First-principles data

crystal  case  method  remark  up-polarity energy with respect to down polarity [J/m2]
zero-bias MIM junction of FE Hf₀.₅Zr₀.₅O₂(001) (Pca2_1) with W(110) on both sides  8 cation planes thick, ordered alloy, bcc W strained to fit the film, abrupt single-domain model, polarization counted from cubic fluorite, with Ti in place of all the outermost cations at its top interface  PBEsol with a finer k-mesh on r2SCAN+rVV10 geometries  not checked against measurements  -0.54